Simulation summary

InB7P8 (space group Pmm2, orthorhombic), at 6 GPa / PBE+D3(BJ) / volume per atom: 14.5 A^3/atom
ZnMg7O8 (space group P2/m, monoclinic), at 3 GPa / rigid-ion Morse (force field) / volume per atom: 9.3 A^3/atom
SrFeNO2 (space group P4/mmm), at 5 GPa / SevenNet-l3i5 (machine-learned potential) / volume per atom: 11.5 A^3/atom
Al2PAs (space group Cm, monoclinic) / rSCAN / volume per atom: 21.6 A^3/atom
CrB-type AlHf (space group Cmcm, orthorhombic) / PBE / volume per atom: 19.0 A^3/atom
ZrSi3C2Ge2 (space group R3m, rhombohedral), at 5 GPa / PET-OMAD-S (machine-learned potential) / volume per atom: 14.3 A^3/atom
BiLiSCl2 (space group Cmcm, orthorhombic) / SevenNet-l3i5+D3(BJ) (machine-learned potential) / volume per atom: 21.3 A^3/atom
TiMo4 (space group R-3m), at 6 GPa / PBEsol / volume per atom: 15.3 A^3/atom